* pristine Mo(110), C atom (bonded to 3 H and C; C-C 1.51 Å; one of 3 alike) of intact adsorbed Hf(OEt)4, coverage 0.65 per nm²: r2SCAN ΔSCF on r2SCAN+rVV10 geometries (remark: not checked against measurements) initial-state part of the C 1s shift (relative to C bonded to 3 H and C in gaseous Hf(OEt)4, after adding the adsorbate-free surface's work function) 1.24 eV
* NH/TiN(111) (1 ML, bulk-continuation N sites), C atom (in C6H18N3Ti; bonded to 2 H, N and C; one of 2 alike) of the adsorbed product of the step N-Ti(NEtMe)3* + NH3 → N-Ti(NH2)(NEtMe)2* + HNEtMe (earlier: Ti(NEtMe)4 binds at N-H and loses NEtMe as HNEtMe), coverage 1.08 per nm²: r2SCAN ΔSCF on r2SCAN+rVV10 geometries (remark: not checked against measurements; an idealized termination; the product may have lower forms) initial-state part of the C 1s shift (relative to C bonded to 2 H, N and C in gaseous Ti(NEtMe)4, after adding the adsorbate-free surface's work function) -0.87 eV